Simulation summary

ZrTaOs (space group Imma), 189Os Mössbauer spectrum by r2SCAN meta-GGA -> Os Mössbauer isomer shift with respect to the ¹⁸⁹Ir source -1.41 mm/s
TiV<sub>2</sub>Pt (space group Ama2) by r2SCAN meta-GGA -> ΔE<sub>f</sub> -0.57 eV per atom
BSe (space group R3m) by r2SCAN+rVV10 -> electron DOS effective mass 1.7 m0, CB effective density of states at 300 K 5.6e+19 cm^-3, energy separation to the next conduction band 0.84 eV, m<sub>h</sub>* 0.60 m0, hole DOS mass m<sub>dh</sub> 1.0 m0, effective valence band density of states (300 K) 2.6e+19 cm^-3
Eu<sub>3</sub>(BO<sub>3</sub>)<sub>2</sub> (space group C2/c) by r2SCAN meta-GGA (remark: One compound that might be among its lowest competing phases, Eu12O3(BO3)8 (structure by analogy, space group P-62m, with 47 atoms in its primitive cell), went uncalculated, so the energy above the hull may be too low) -> hull distance 2 meV atom⁻¹
Sr<sub>2</sub>Ir<sub>3</sub>AuSn<sub>4</sub> (space group P-4m2) by r2SCAN meta-GGA -> ΔE<sub>f</sub> -0.50 eV per atom
ilmenite NaNbO<sub>3</sub> by r2SCAN meta-GGA -> Nb–O nearest-neighbor distance 1.89 angstrom, Na–O nearest-neighbor distance 2.35 angstrom
C<sub>15</sub>H<sub>8</sub>BrCl<sub>2</sub>FO (space group Pc) by r2SCAN+rVV10 -> CBM effective mass 8.10 m0
Sc4GaAl3 (space group R-3m) by r2SCAN meta-GGA -> absorption cross section per unit volume of a small sphere in water from 400 to 700 nm 14 μm²/μm³, absorption cross section per unit volume of a small sphere in water from 700 to 1350 nm 3.0 μm²/μm³
MgPtZn2 (space group Pmmn) by r2SCAN meta-GGA -> electronic density of states at the Fermi level N(E<sub>F</sub>) 0.28 per eV per atom
Zr<sub>6</sub>IrAl<sub>2</sub> (space group P-62m) by r2SCAN meta-GGA -> interband part of Im ε(ω) at a photon energy of 0.5 eV 56, interband part of Im ε(ω) at a photon energy of 0.75 eV 35, interband part of Im ε(ω) at a photon energy of 1 eV 25, interband part of Im ε(ω) at a photon energy of 1.25 eV 24, interband part of Im ε(ω) at a photon energy of 1.5 eV 23, interband part of Im ε(ω) at a photon energy of 2 eV 22
Ti<sub>4</sub>Mo<sub>2</sub>Ga<sub>3</sub>C<sub>3</sub> (space group C2/c) by r2SCAN meta-GGA -> gallium 4p occupation number per atom 2.2, normalized first moment of the occupied Ga 4p projected density of states about E<sub>F</sub> -3.08 eV, carbon 2p occupation number per atom 3.2, normalized first moment of the occupied C 2p projected density of states about E<sub>F</sub> -4.45 eV
NiCoGeO<sub>4</sub> (space group P4<sub>1</sub>22) by r2SCAN+U -> Ge–O nearest-neighbor distance 1.86 angstrom, Co–O nearest-neighbor distance 1.97 angstrom, Ni–O nearest-neighbor distance 2.04 angstrom
hcp Xe (space group P63/mmc) by r2SCAN+rVV10 -> electric field gradient (EFG) V<sub>zz</sub> at xenon nuclei 0.006 ×10²¹ V/m², electric field gradient asymmetry η at the xenon nucleus 0.00, magnitude of the Xe quadrupole coupling constant 0.017 MHz, highest-frequency Xe NQR line 0.009 MHz
TaNb<sub>5</sub>Sn<sub>2</sub> (space group P-4m2) by r2SCAN meta-GGA (remark: metallic, and in good metals electrons carry most of the heat) -> electronic thermal conductivity κ<sub>e</sub> at 300 K estimated using the Wiedemann-Franz law 4.9 W/m-K, Pugh's ductility index (B/G) 3.98, longitudinal sound velocity 4.88 km/s, sound velocity v<sub>T</sub> (shear mode) 2.12 km/s, average speed of sound 2.39 km/s, θ<sub>D</sub> 268 K, minimum lattice contribution to the thermal conductivity 0.72 W/m-K
K<sub>2</sub>LiCdCl<sub>5</sub> (space group Cmc2<sub>1</sub>) by r2SCAN+rVV10 -> mean atomic volume 24.9 A^3/atom
FrNaIn<sub>2</sub>Bi<sub>2</sub> (space group P-3m1) by HSE06 hybrid DFT -> theoretical E<sub>g</sub> (with SOC) 0.00 eV